Simulation summary

With DFT (r2SCAN), we obtain for monoclinic Ga2Ge2O7 (space group P21/c) a lightest principal electron mass of 0.31 m₀, a heaviest principal electron mass of 0.33 m₀, a CB to CB+1 separation ΔE at the CBM k-point of 2.52 eV, a minimum CB to CB+1 separation ΔE_min around the CBM of 2.16 eV, an abs(E_c↑ − E_c↓) of 0.00 eV and a hole effective mass in the lightest direction of 1.33 m₀.
Calculations on Al2Si2Te7 (space group C2) with DD-RSH-CAM with spin-orbit coupling yield a computed energy by which the lowest direct gap exceeds the band gap with the DD-RSH-CAM functional of 0.13 eV.